Compound & Symmetry & Case & Theory & Remark & Result \\
\hline
dissociation of adsorbed O$_{2}$ into 2 adsorbed O atoms on Ru(10$\bar{1}$5) at an O precoverage of 8.9 nm⁻² & - & 1.35 nm² cell & RPBE//rev-vdW-DF2 & the layer rearranges into a higher form than its reference, and a lower one may exist; the search may have missed a lower arrangement of the layer & E$_{a}$ of the reverse step, with the products adsorbed apart as the reference 2.46 eV \\
NbSi$_{2}$ & P6$_{2}$22 & Fe$_{i}$ center & PBEsol on r2SCAN geometries & not checked against measurements & E$_{sol}$(Fe) vs. bulk Fe 1.38 eV \\
Co at the Σ5 (001) twist grain boundary in fcc Cu & - & substituting for Cu, 1.56 solute atoms per nm² & LDA & - & Co impurity moment 1.38 μB \\
gas-phase abstraction Ir(acac)(cod) + CH3 → Ir(CH3C(O)CHC(CH2)O)(cod) + CH4 & - & acac: acetylacetonate, cod: 1,5-cyclooctadiene & transition-state theory with Eckart tunneling on PW6B95-D3(BJ)//ωB97X-D3(BJ) & not checked against measurements & log10 of the high-pressure-limit rate constant (cm³ molecule⁻¹ s⁻¹) at 100 °C -16.2; log10 of the high-pressure-limit rate constant (cm³ molecule⁻¹ s⁻¹) at 200 °C -15.6; log10 of the high-pressure-limit rate constant (cm³ molecule⁻¹ s⁻¹) at 300 °C -15.1; log10 of the high-pressure-limit rate constant (cm³ molecule⁻¹ s⁻¹) at 400 °C -14.8 \\
otherwise H-covered Si(001)-2×1 & - & reaction PCl3(g) → PCl2* + Cl* (dissociative adsorption) at neighbouring atoms of two dimers in one row (bare Si and bare Si), 2.36 nm² cell & RPBE//r2SCAN+rVV10 & r2SCAN+rVV10 missed its lab check on barriers & transition-state energy relative to the adsorbed state 0.08 eV; transition state energy with respect to the isolated reactants -0.06 eV; ΔE‡_rev 2.30 eV \\
a 4-atom Ir cluster on α-cristobalite SiO2(101) with 2.4 OSiMe3 and 2.4 OH per nm² & - & unreacted with the surface & PBEsol & the same calculation in r2SCAN+rVV10 missed its lab check; may include a change of the surface itself; an atom lies within the surface; another search's cluster is lower in this method; rests on an intact structure that is metastable against reacting with the surface; the flat form isn't level & energy of the non-flat (heaped or upright) geometry referenced to the flat-lying geometry 0.56 eV \\
SiHI$_{3}$ on Si-precovered (15.3 nm⁻²) Ni-terminated δ-Ni$_{2}$Si(100), b<a<c & - & 1.05 nm² cell & optB88-vdW//rev-vdW-DF2 & the same calculation in rev-vdW-DF2 missed its lab check on clean surfaces & adsorption energy E$_{ads}$ (negative = bound) -0.91 eV \\
reaction Ir(MeCp)(chd)* → Ir(cyclo[C(CH2)CHCHCHCH])(chd)* + H* on Ir(211) precovered with 5.5 H per nm² & - & 1.82 nm² cell, chd: 1,3-cyclohexadiene & optB88-vdW//rev-vdW-DF2 & the same calculation in rev-vdW-DF2 missed its lab check on clean surfaces' barriers; an adsorbate's ring lies on the surface, and has nearly left its metal & reaction barrier measured from the adsorbed reactant 0.73 eV \\
CoSi$_{2}$(110) slab with one Br atom substituted at the Si site 3.8 Å below its Co/Si-terminated surface & - & - & BEEF-vdW on rescaled rev-vdW-DF2 geometries & the same calculation in rev-vdW-DF2 missed its lab check on pure metals & ΔE for host + HBr(g) → host with Br replacing one Si + ½ H$_{2}$(g) + Si(s) 3.46 eV \\
beta-Ga$_{2}$O$_{3}$ & C2/m & (Li$_{Ga}$ + Li$_{i}$) complex, charge 0, spin 1/2, on the Ga site with 4 O at a mean 1.84 Å, about C1 symmetry, nucleus: O with 2 Ga at 1.88 to 2.00 Å and 1 Li at 1.90 Å, with the most spin & HSE06 & a lower, rearranged state exists & principal component of A(¹⁷O) with the smallest absolute value 55.5 MHz; ¹⁷O principal hyperfine coupling constant (middle by magnitude) 58.2 MHz; ¹⁷O A-tensor eigenvalue of largest magnitude -314 MHz; A$_{iso}$^core(¹⁷O) 105 MHz \\
copper atom adsorbed on Al-terminated θ-CuAl$_{2}$(001) precovered with I at 6.8 per nm² & - & 1.46 nm² cell & rev-vdW-DF2 & the surface itself rearranges; an adsorbed atom has sunk below the surface; an adsorbed state may be short-lived & shortest Cu-Al distance (adsorbate Cu, surface Al) 2.35 Å; shortest Cu-Cu bond length at the adsorbate/surface interface 2.69 Å \\
N vacancy in the vicinity of the a-Si$_{3}$N$_{4}$/a-Al$_{2}$O$_{3}$ interface & - & 5.2 Å into the amorphous Si3N4 from interface 2, at a site bonded to 3 Si & TASK & one site in one model; not converged with the cell's size; the same calculation in HSE06 missed its lab check & (-1/-3) charge transition level above the VBM of amorphous Si$_{3}$N$_{4}$ 2.35 eV \\
β-Si$_{3}$N$_{4}$(10$\bar{1}$0) with 4.5 NH$_{2}$ and 4.5 NH per nm², after replacing 4.5 NH$_{2}$ per nm² by F & - & reaction NH2(surface) + 1/2 F2(g) → F(surface) + 1/2 N2(g) + H2(g), 1.32 nm² cell & rev-vdW-DF2//r2SCAN+rVV10 & not checked against measurements & cumulative average reaction energy up to this coverage, starting from zero -2.82 eV \\
monoclinic ZrO$_{2}$ & P2$_{1}$/c & Sc$_{Zr}$ center, net spin 2 μB at charge +1 and 1 μB at charge 0, in a metastable form at charge 0 & HISS & the same atoms are lower as another defect; from an extrapolated curve; such values missed their lab check & reorganization energy in charge state +1, from the optimized geometry of charge state 0 1.39 eV; Huang-Rhys parameter for charge state +1, from the relaxed geometry of charge state 0 35 \\
Mo3Si & Pm-3n & Zn migration by the vacancy mechanism, on Mo's site, paired with a vacancy of Mo & optB86b-vdW on r2SCAN geometries & the same calculation in r2SCAN missed its lab check; an upper bound & activation energy for diffusion with a frozen-in vacancy concentration 1.71 eV \\
Mo$_{3}$Al & Pm$\bar{3}$n & free-standing wire, 0.74 nm across and running along [111],, 24 atoms per repeat, as Al6Mo18 & PBEsol on rescaled r2SCAN geometries & functionals differ widely on its moments & electronic density of states at the Fermi energy, N(E$_{F}$) 0.737 states/(eV atom) \\
a Ga vacancy near the interface of SiO2 on the polar faces of GaN & - & 3.9 Å into the GaN from interface 2, the N face, (000-1), of GaN against SiO2, at a site bonded to 4 N & HSE06 & one site in one model; the defect moves or rebonds away from this site & total spin moment in charge state +2 1 μB; shortest distance between N atoms on opposite sides of the vacancy, charge state +2 1.42 Å; highest Hirshfeld atomic spin density, on N, q = +2 0.58 μB \\
an extra Ge atom in amorphous TiO2 & - & Fermi level at mid-gap & r2SCAN+rVV10 on r2SCAN geometries & not checked against measurements; a learned potential made the glass & lowest-energy charge state 4 e \\
interstitial H in amorphous In-Ga-Sn oxide (In:Ga:Sn = 1:1:1) & - & mean over sites & HISS & a learned potential made the glass; not checked against measurements; leaves out levels buried in the valence band, so may be too shallow; some of its traps are shallow in r2SCAN, and may ionise in a larger cell & filled Kohn-Sham defect level relative to the conduction band minimum, charge -1, as a hydroxyl beside two trapped electrons -1.45 eV \\
Ga-Zn-O in the amorphous phase (Ga:Zn at. ratio 5:1) & - & O atom (bonded to 3 Ga; 2.50 Å from the defect) (the lower in coupling of 2 such) at an O vacancy holding two H (charge +2; as one H on metal and a hydroxyl; the missing O was bonded to 3 Ga; nearest metals Ga at 1.8 Å, Ga at 2.0 Å, Ga at 2.2 Å, Ga at 3.1 Å and Zn at 3.6 Å) & LAK on r2SCAN geometries & such values missed their lab check; a learned potential made the glass & C_Q(¹⁷O) 2.04 MHz \\
SiH$_{2}$I adsorbed on the Co/Si-terminated (100) surface of CoSi precovered with 3.2 Me-amd per nm² & - & 1.56 nm² cell, Me-amd: N,N'-dimethylacetamidinate & r2SCAN+rVV10//rev-vdW-DF2 & the same calculation in rev-vdW-DF2 missed its lab check on clean surfaces; the layer has a lower arrangement that the search missed; the slab's lower magnetic state isn't used; the clean surface's cell may differ in width & change in adsorption energy relative to the clean surface (positive = weaker binding) 1.31 eV \\
gaseous CoCp(C2Me2) & - & name: (2-butyne)(cyclopentadienyl)cobalt & G0W0@ωB97X-D3(BJ)//ωB97X-D3(BJ) & not checked against measurements; a ground state's spin is unsure & electron binding energy of occupied level 13, numbered downward from the highest with degenerate levels taken together 10.4 eV; electron binding energy of occupied level 14, numbered downward from the highest with degenerate levels taken together 10.8 eV; electron binding energy of occupied level 15, numbered downward from the highest with degenerate levels taken together 11.5 eV; electron binding energy of occupied level 16, numbered downward from the highest with degenerate levels taken together 12.7 eV; electron binding energy of occupied level 17, numbered downward from the highest with degenerate levels taken together 12.7 eV; electron binding energy of occupied level 18, numbered downward from the highest with degenerate levels taken together 13.1 eV \\
(CH₃)₂NNH₂* → N(CH₃)₂* + NH₂* on (CH₃)₃CN-precovered Mo(110) (2.9 (CH₃)₃CN/nm²) & - & 1.75 nm² cell & rev-vdW-DF2 & this method missed its lab check on clean surfaces' barriers & reaction barrier measured from the adsorbed reactant 0.34 eV \\
H interstitial near the HfO$_{2}$/GaAs(110) interface & - & 5.4 Å into the amorphous HfO2 from interface 1, the upper (110) face of GaAs against HfO2, bonded to 1 O at charge +1, bonded to 2 Hf at charge -1, Fermi level at the VBM of GaAs, against H2 molecules & HISS & one site in one model; not checked against measurements & ΔE$_{f}$, charge state +1 0.34 eV; ΔE$_{f}$, charge state -1 0.85 eV \\
initially adsorbate-free p(2×2) buckled-dimer Si$_{0.5}$Ge$_{0.5}$(100), bearing 9.8 adsorbed F atoms per nm² & - & removal of one surface atom as SiF4(g), 1.23 nm² cell & r2SCAN+rVV10 & not checked against measurements; a rebuilt layer, which a real surface needn't reach; an upper bound; one random arrangement of the alloy & E$_{removal}$ (easiest site found, any ligands from the surface) 2.12 eV \\
isolated Cu adatom on Au(111) under 3% biaxial tensile strain & - & - & transition-state theory on PBEsol with r2SCAN+rVV10's prefactor & not checked against measurements; only a scale, as the barrier is under 3 kT & hop frequency per pathway in the easiest direction at 250 °C 2.1e+11 s⁻¹; hop frequency per pathway in the easiest direction at 400 °C 3.7e+11 s⁻¹ \\
MgO & - & (Sc$_{Mg}$ + Ti$_{Mg}$) complex, charge +1, spin 1, about C2v symmetry, nucleus: O with 1 Sc at 2.10 Å and 5 Mg at 2.13 to 2.14 Å, 3.6 Å from the atom with the most spin, mean of 2 alike & HSE06 & - & principal component of A(¹⁷O) with the smallest absolute value 0.37 MHz; ¹⁷O principal hyperfine coupling constant (middle by magnitude) 0.40 MHz; ¹⁷O A-tensor eigenvalue of largest magnitude -0.55 MHz; A$_{iso}$^core(¹⁷O) -0.04 MHz \\
MFM capacitor at V = 0 (film: Pca21 ZrO$_{2}$ (111), both electrodes: Ru (0001)) & - & 8 cation planes thick, hcp Ru strained to fit the film, abrupt single-domain model, polarization counted from cubic fluorite, planes counted from the interface that the polarization points away from & r2SCAN+rVV10 & not checked against measurements & mean Bader charge per cation in cation plane 7 2.68 e; mean Bader charge per cation in cation plane 8 2.52 e \\
atomic F adsorbed on Al-terminated γ-TiAl(110) precovered with 17.5 Al per nm² & - & 1.37 nm² cell & rev-vdW-DF2 & - & shortest F-Al distance (adsorbate F, surface Al) 1.90 Å \\
HfO2 & Pca21 & Sr on Hf's site next to Y on Hf's site, charge 0, spin 1/2, about C1 symmetry, nucleus: Y with 8 O at 2.10 to 2.53 Å, part of the defect, 4.34 Å from the atom with the most spin & DD-PBE0 on HSE06 geometries & a lower, rearranged state exists; the electron may be partly the host's own; the isotropic part lacks core polarization & ⁸⁹Y Fermi contact coupling a$_{iso}$ -0.34 MHz; A$_{dip}$(⁸⁹Y) (A∥ = A$_{iso}$ + 2A_dip) -0.34 MHz \\
F⁻-induced scission of the Zr–O bond of ZrF$_{3}$-OSi(OH)$_{3}$ (a model cluster for Zr silicate) in water & - & 3 further explicit waters, etchant at 1 mol/L, a path on which the metal first binds the new group & ωB97M-V/C-PCM//B3LYP-D4 & this method missed its lab check; the change with temperature is unreliable; rough, as its top isn't a saddle; the metal has fewer neighbors than in many solids, so may react far more easily than its film; the metal may hold too few waters; ωB97M-V's barriers on metals are below measured ones; forms with a further bridge, which can be much lower, were left out & base-10 logarithm of the per-bond Eyring rate in s⁻¹ at 80 °C and an etchant concentration of 1 mol L⁻¹ 2.1 \\
reactant complex of the gas-phase ligand exchange Mo((CH3)3CN)2Cl2 + AlH3 → MoH((CH3)3CN)2Cl + AlH2Cl & - & singlet & ωB97X-D3(BJ) & - & Al–Cl distance (bond formed in the reaction) 3.78 Å; Mayer bond index of the Al-Cl bond that the reaction creates 0.00 \\